[r2SCAN] La₂N₃H₃ (#62): net magnetization = 0.00 μ_B/atom
[r2SCAN] LiPt2Be (Fm-3m), (110) surface: surface formation energy = 1.79 J m-2
[r2SCAN] IrNiP₆ (#201): ΔH_f = -0.50 eV per atom
[r2SCAN] Hf4Au2Zn (I4/mmm): net magnetization = 0.00 μ_B/atom
[r2SCAN] (110)-oriented LiBO₂ surface (#122): surface formation energy = 0.89 J m-2
[r2SCAN] Ag2O (Ibam): net magnetization = 0.00 μ_B/atom
[r2SCAN] TiWB3 (Cmcm), (101) surface: work function = 4.47 eV
[HSE06] Mo₂Rb₆O₉ (#225): calculated lowest direct bandgap = 2.97 eV